First-principles data

| Crystal | Space group | Method | Result |
|---|---|---|---|
| CoRuBaAs2 | I-4m2 | DFT (PBEsol) | elastic constant C33 106.1 GPa; elastic constant C44 42.40 GPa; Drude plasma energy (mean over directions) 3.258 eV; Drude plasma energy (in the basal plane) 3.516 eV; Drude plasma energy (along c) 2.669 eV; resistivity times mean free path, ρλ (mean over directions) 19.09 10⁻¹⁶ Ω m² |
| Sr2SeF2 | I4/mmm | DFT (PBEsol) | elastic constant C33 101.9 GPa; elastic constant C44 15.47 GPa; Poisson's ratio (Hill average) 0.304; longitudinal speed of sound in a polycrystal 4.277 km/s; transverse speed of sound in a polycrystal 2.272 km/s; elastic Debye temperature 277.6 K |
| PtTiNbSe6 | P3m1 | rVV10 | elastic constant C33 40.98 GPa; elastic constant C44 14.95 GPa; Poisson's ratio (Hill average) 0.261 |
| CaSrNI | R3m | DFT (PBEsol) | elastic constant C33 91.78 GPa; elastic constant C44 27.16 GPa; Poisson's ratio (Hill average) 0.248; longitudinal speed of sound in a polycrystal 4.451 km/s; transverse speed of sound in a polycrystal 2.575 km/s; elastic Debye temperature 294.8 K |
| Mo2B | P-31m | DFT (PBEsol) | elastic constant C33 428.2 GPa; elastic constant C44 162.6 GPa; highest zone-centre vibration of the computed cell 715.7 cm⁻¹; Poisson's ratio (Hill average) 0.284; longitudinal speed of sound in a polycrystal 7.195 km/s; transverse speed of sound in a polycrystal 3.948 km/s |
| SnC6Si | P3m1 | HSE06 hybrid DFT | elastic constant C33 677.8 GPa; elastic constant C44 97.79 GPa; Poisson's ratio (Hill average) 0.249; longitudinal speed of sound in a polycrystal 8.988 km/s; transverse speed of sound in a polycrystal 5.199 km/s; elastic Debye temperature 817.9 K |
| Ga3AgSr2 | P-6m2 | DFT (PBEsol) | elastic constant C33 32.00 GPa; elastic constant C44 27.63 GPa; Drude plasma energy (mean over directions) 4.555 eV; Drude plasma energy (in the basal plane) 4.501 eV; Drude plasma energy (along c) 4.661 eV; resistivity times mean free path, ρλ (mean over directions) 13.70 10⁻¹⁶ Ω m² |
| PbSnNaKBr6 | R3 | DFT (PBEsol) | elastic constant C33 22.73 GPa; elastic constant C44 7.74 GPa; highest zone-centre vibration of the computed cell 147.9 cm⁻¹; energy of mixing from KNaPb2Br6 and KNaSn2Br6 in the R3 structure 1.065 meV/atom; Poisson's ratio (Hill average) 0.383; longitudinal speed of sound in a polycrystal 2.516 km/s |
| GaZnIr | P-62m | DFT (PBEsol) | elastic constant C33 236.5 GPa; elastic constant C44 50.81 GPa; Poisson's ratio (Hill average) 0.364; longitudinal speed of sound in a polycrystal 4.404 km/s; transverse speed of sound in a polycrystal 2.035 km/s; elastic Debye temperature 280.7 K |
| Rh2MgCaN2 | P4/mmm | HSE12s | elastic constant C33 731.2 GPa; elastic constant C44 38.13 GPa; Poisson's ratio (Hill average) 0.349; longitudinal speed of sound in a polycrystal 5.590 km/s; transverse speed of sound in a polycrystal 2.693 km/s; elastic Debye temperature 369.7 K |
| Cu2Ru2YC | P4/mmm | HSE06 hybrid DFT | elastic constant C33 238.2 GPa; elastic constant C44 27.99 GPa; Poisson's ratio (Hill average) 0.352; longitudinal speed of sound in a polycrystal 5.615 km/s; transverse speed of sound in a polycrystal 2.683 km/s; elastic Debye temperature 369.4 K |
| MgCsSbBr6 | P312 | DFT-LDA | elastic constant C33 16.53 GPa; elastic constant C44 7.30 GPa; Poisson's ratio (Hill average) 0.362; longitudinal speed of sound in a polycrystal 2.464 km/s; transverse speed of sound in a polycrystal 1.147 km/s; elastic Debye temperature 116.0 K |
| Ca4GaSb | P4/mmm | DFT (PBEsol) | elastic constant C33 67.89 GPa; elastic constant C44 16.65 GPa; Poisson's ratio (Hill average) 0.252; longitudinal speed of sound in a polycrystal 4.414 km/s; transverse speed of sound in a polycrystal 2.544 km/s; elastic Debye temperature 263.2 K |
| Pt4Os | I4/m | HSE06 hybrid DFT | elastic constant C33 456.1 GPa; elastic constant C44 171.1 GPa; Poisson's ratio (Hill average) 0.307; longitudinal speed of sound in a polycrystal 4.796 km/s; transverse speed of sound in a polycrystal 2.533 km/s; elastic Debye temperature 343.5 K |
| AlZnRbBr6 | P312 | DFT (PBEsol) | elastic constant C33 18.51 GPa; elastic constant C44 5.92 GPa; Poisson's ratio (Hill average) 0.310; longitudinal speed of sound in a polycrystal 2.691 km/s; transverse speed of sound in a polycrystal 1.413 km/s; elastic Debye temperature 147.8 K |
| NiRuP | P-62m | DFT (PBEsol) | elastic constant C33 380.3 GPa; elastic constant C44 107.4 GPa; Poisson's ratio (Hill average) 0.390; longitudinal speed of sound in a polycrystal 6.188 km/s; transverse speed of sound in a polycrystal 2.628 km/s; elastic Debye temperature 391.9 K |
| Sn2ZnCrO6 | R3 | DFT (PBEsol) | elastic constant C33 152.4 GPa; elastic constant C44 57.83 GPa; largest spin moment on one atom 2.665 μB; Poisson's ratio (Hill average) 0.316; longitudinal speed of sound in a polycrystal 5.780 km/s; transverse speed of sound in a polycrystal 2.996 km/s |
| ZrSc4Ag | P4/mmm | DFT (PBEsol) | elastic constant C33 97.20 GPa; elastic constant C44 49.40 GPa; Drude plasma energy (mean over directions) 2.978 eV; Drude plasma energy (in the basal plane) 3.274 eV; Drude plasma energy (along c) 2.271 eV; resistivity times mean free path, ρλ (mean over directions) 14.20 10⁻¹⁶ Ω m² |
| MoNb2Ru3 | P4/mmm | DFT (PBEsol) | elastic constant C33 338.7 GPa; elastic constant C44 63.66 GPa; Poisson's ratio (Hill average) 0.401; longitudinal speed of sound in a polycrystal 5.625 km/s; transverse speed of sound in a polycrystal 2.285 km/s; elastic Debye temperature 311.4 K |
| Ga3In2AsP4 | R3m | DFT (PBEsol) | elastic constant C33 149.6 GPa; elastic constant C44 35.11 GPa; Poisson's ratio (Hill average) 0.266; Vickers hardness (empirical estimate) 6.032 GPa; longitudinal speed of sound in a polycrystal 5.182 km/s; transverse speed of sound in a polycrystal 2.925 km/s |
| SnTiS2Te2 | P3m1 | rVV10 | elastic constant C33 38.80 GPa; elastic constant C44 9.27 GPa; Poisson's ratio (Hill average) 0.292 |
| ZnHg2CdS4 | R3m | DFT (PBEsol) | elastic constant C33 108.7 GPa; elastic constant C44 16.53 GPa; Poisson's ratio (Hill average) 0.366; longitudinal speed of sound in a polycrystal 3.765 km/s; transverse speed of sound in a polycrystal 1.730 km/s; elastic Debye temperature 202.4 K |
| CuCaN | P42/mmc | DFT (PBEsol) | elastic constant C33 138.1 GPa; elastic constant C44 41.57 GPa; Poisson's ratio (Hill average) 0.281; longitudinal speed of sound in a polycrystal 6.330 km/s; transverse speed of sound in a polycrystal 3.495 km/s; elastic Debye temperature 471.2 K |
| InKO2 | P63/mmc | PBE0 | elastic constant C33 173.9 GPa; elastic constant C44 36.96 GPa; Poisson's ratio (Hill average) 0.278; longitudinal speed of sound in a polycrystal 5.623 km/s; transverse speed of sound in a polycrystal 3.117 km/s; elastic Debye temperature 424.4 K |